First-principles data

We ran r2SCAN on r2SCAN+rVV10 geometries on intact adsorbed CH2 on Ir(111) with one fcc-bound O atom per four top-layer Ir atoms (2×2 periodicity) (coverage 0.98 per nm²) (remark: partly dissociated, with a bond stretched by over 18%; at best metastable, as a reacted form is lower) and found that its WF after adsorption is 5.37 eV. We ran r2SCAN on r2SCAN+rVV10 geometries on the adsorbed product of the step BCl3 → BCl2* + Cl* on bare Mo(110) surface (coverage 0.89 per nm²) (remark: the product may have lower forms) and found that its WF after adsorption is 4.49 eV. When intact adsorbed PhSH on bare Ru(0001) (coverage 0.99 per nm²) is calculated with r2SCAN on r2SCAN+rVV10 geometries (remark: at best metastable, as a reacted form is lower), the WF after adsorption is 3.77 eV. When intact adsorbed AlMeCl2 on bare RuAl(110) (coverage 1.00 per nm²) is calculated with r2SCAN on r2SCAN+rVV10 geometries (remark: at best metastable, as a reacted form is lower), the WF after adsorption is 4.91 eV. When intact adsorbed NMe3 on adsorbate-free CoSi2(111) cut to expose an intact Si-Co-Si sandwich layer (coverage 0.91 per nm²) is calculated with r2SCAN on r2SCAN+rVV10 geometries, the WF after adsorption is 3.95 eV.